RPBE//r²SCAN+rVV10 gives the etch step (*N)2(*NH)SiCl + H2O(g) → (*N)2SiCl(OH)···*NH2 (H2O adding across the Si-N back bond (to *NH)) on (0001) surface of β-Si3N4 terminated by Cl (6.0 nm⁻²) and NH (6.0 nm⁻²) (periodic slab with a lateral area of 1.50 nm²) (remark: not checked against measurements; other bonds change too; the product isn't quite the equation's) a reaction energy (from the separated reactants to the product) of 0.65 eV.
r²SCAN+rVV10 gives N2H4 adsorbate on a clean InP(110) substrate (molecular adsorbate, areal density 0.68 nm⁻²) a deformation energy of the surface of 0.10 eV, a deformation energy of the adsorbate of 0.01 eV, an interaction energy of the deformed adsorbate and surface of -1.48 eV, a nonlocal dispersion term of the adsorption energy of -0.17 eV, a zero-point energy change on adsorption of 0.07 eV and a highest harmonic wavenumber of the adsorbate of 3519 cm-1.
transition-state theory on PBEsol with r²SCAN+rVV10's prefactor gives a single adatom of Zn at a step of type A (square microfacet) on Ir(111) (remark: the same calculation in r2SCAN+rVV10 missed its lab check on barriers; only a scale, as the barrier is under 3 kT) a rate per path of descending the step by a hop (25 °C) of 1.5e+11 s⁻¹, a rate per path of descending the step by a hop (100 °C) of 2.5e+11 s⁻¹, a rate per path of descending the step by a hop (250 °C) of 4.6e+11 s⁻¹ and a rate per path of descending the step by a hop (400 °C) of 6.4e+11 s⁻¹.
HSE06 on r²SCAN+rVV10 geometries gives planar-constrained hexagonal h-GaN with 8.33% of the cations replaced by In (wz (0001) in-plane lattice, ε_∥ = +1%, 1 SQS, Ga44In4N48) (remark: not checked against measurements) a highest filled level relative to the wurtzite film's (aligned at the anions) of 0.22 eV and a lowest empty level relative to the wurtzite film's (aligned at the anions) of 0.27 eV.
r²SCAN on PBEsol geometries gives Sn randomly substituted for Si in NiSi (Pnma, #62) (defect-to-lattice-site ratio 3.1:100, corresponding to 6% of the silicon positions) a density of states at the Fermi level of 0.26 states/(eV atom).
r²SCAN on HSE06 geometries gives a substitutional C impurity at the N site next to a substitutional Hf impurity at the Al site in 2H-AlN (charge +1, spin 1/2, about C3v symmetry, nucleus: N with 4 Al at 1.90 to 1.95 Å, 5.09 Å from the atom with the most spin) a quadrupole coupling eQVzz/h of ¹⁴N of 0.50 MHz and a net spin on the atom (in its Voronoi cell) of 0.009 electrons.
r²SCAN+rVV10 gives the band of the Al-O stretch of OH bonded to two Al (mixed with the symmetric Mo-F stretch of F bonded to Mo; 3 modes per cell) at the reacting site after the step O-H* + MoF6 → O-MoF5* + HF on hydroxylated α-Al2O3(0001) surface with 15.3 bridging OH groups per nm² (lateral cell size 1.4 nm²) (remark: not checked against measurements; the product may have lower forms; less sure, as it couples to atoms that were held) an infrared intensity (per cell, field normal to the surface) of 62 km/mol.
rev-vdW-DF2 gives Rh(100) with subsurface interstitial P (energetically most favourable site 2.15–4.3 Å into the slab, at 1.7 P atoms per square nanometre) (remark: a host atom moved far off its site) a height of P above the clean surface's top atoms of -2.66 Å, a distance from P to the nearest Rh of 2.14 Å and a Bader charge of P of 0.35 e.